DFT results

| formula | symmetry | system | theory | remark | result |
|---|---|---|---|---|---|
| Y4SiGeS2 | I-4m2 | - | r2SCAN meta-GGA | - | enthalpy of formation -1.70 eV per atom |
| Mg2RhAu intermetallic | Fm-3m, No. 225 | neutral Rh_Mg, 32 atoms per supercell | HSE06 hybrid DFT | - | DOS near EF (about ±0.4 eV) 0.367 states/eV per atom |
| Pt2PdAl | P4/mbm | - | HSE06 hybrid DFT | - | DOS near EF (about ±0.4 eV) 0.434 states/eV per atom |
| tin titanium oxide (SnTiO3) | P21/m, No. 11 | (010) slab, film 5.6 angstroms in thickness | HSE06 hybrid DFT | - | calculated lowest direct bandgap 3.725 eV |
| Mn4Fe2Pt2PdNi | I4mm, No. 107 | - | PET-OMat-S (machine-learned potential) | - | enthalpy of formation -0.14 eV per atom |
| TaMoS2Se2 | P2/m, No. 10 | - | HSEsol | - | DOS near EF (about ±0.4 eV) 0.332 states/eV per atom |
| Ir2ZnGa intermetallic | Fm-3m, No. 225 | In_Ga, sublattice concentration 1/8 | DFT (PBEsol) | - | substitution energy 1.15 eV |
| In3Al2N2P3(100) | Imm2, No. 44 | film 5.6 angstroms in thickness | HSE06 hybrid DFT | - | surface energy γ 0.93 J/m² |
| Sc2In4Te3S5 | Pm, No. 6 | - | GAM | doubtful: it includes the strain energy of another functional's geometry | enthalpy of formation -0.56 eV per atom |
| Ti3Pd3Si2Ge | P-6, No. 174 | - | LAK | - | DOS near EF (about ±0.4 eV) 0.560 states/eV per atom |
| Hf3SSe3Te2 | P3m1, No. 156 | - | r²SCAN+rVV10 | - | DOS near EF (about ±0.4 eV) 0.171 states/eV per atom |
| inverse spinel nickel ferrite | Imma, No. 74 | Au_Ni, sublattice concentration 1/4 | r2SCAN meta-GGA | - | b-axis length 5.963 Å; c 8.590 Å; average nearest-neighbor distance at the 6-coordinate dopant site 2.232 Å |
| Zr5P2S4 | R-3m, No. 166 | neutral v_S (6-fold site), pure-element reservoirs, 33-atom supercell | rVV10 | - | E_form 4.57 eV |
| WRu2 intermetallic | I41/amd, No. 141 | (001) slab, film 17.6 angstroms in thickness | rev-vdW-DF2 | doubtful: it includes the strain energy of another functional's geometry | surface energy γ 3.53 J/m² |
| barium platinum phosphide (BaPtP2) | P2/m, No. 10 | neutral v_Ba, 32 atoms per supercell | HSE06 hybrid DFT | - | DOS near EF (about ±0.4 eV) 0.208 states/eV per atom |
| L12 Pt3Sn | Pm-3m | Ag substituting for Pt, 1 in 24 | r2SCAN meta-GGA | - | DOS near EF (about ±0.4 eV) 0.265 states/eV per atom |
| BaZrIr intermetallic | P4/nmm, No. 129 | - | DFT (PBEsol) | - | elastic stiffness constant C33 41.54 GPa; elastic stiffness constant C44 11.76 GPa; Hill-averaged Poisson ratio 0.338; longitudinal acoustic velocity (polycrystalline average) 2.938 km/s; transverse wave speed cT in a polycrystalline solid 1.452 km/s; θD from the mean sound velocity 162.0 K |
| Bi2Sb4SeTe8 | C2/m, No. 12 | sheet, 1 monolayer | SG4 | - | conduction band minimum below the vacuum level 4.33 eV |
| Ta4Re2MoIr | Pmmm | - | PET-OMAD-S (machine-learned potential) | doubtful: the cell and its end members may not have kept one structure | ΔH_mix relative to Ta4Mo3Ir (Pmmm) and Ta4Re3Ir (Pmmm) -13.56 meV/atom |
| Pb3CdSeTe3(010) | Cm, No. 8 | film 8.8 angstroms in thickness | DFT (PBEsol) | - | calculated band gap Eg 0.56 eV |
| ZrS2 (zirconium disulfide) | - | vanadium substitutional on zirconium in a sheet, doped with 25% vanadium | HSE06 hybrid DFT | - | conduction band minimum below the vacuum level 6.64 eV |
| YAG (Y3Al5O12) | Ia-3d | Sc substituting for Y, 1 in 12 | SevenNet-0 (machine-learned potential) | - | substitution energy 0.63 eV |
| Ta5W6Mo intermetallic | Immm, No. 71 | (001) slab, film 6.8 angstroms in thickness | DFT (PBEsol) | - | DOS near EF (about ±0.2 eV) 0.982 states/eV per atom |
| Cd4Se3Te | Amm2 | neutral Se interstitial, 32-atom cell, from the pure elements | MS0 | doubtful: it includes the strain energy of another functional's geometry | E_form 1.23 eV |